Simulation summary

Compound  Space group  Case  Functional  Remark  E_vac − EF [eV]
NbWCr2N2  P4/nmm  (100) surface, 4.5 Å film  DFT-PBE  doubtful  4.26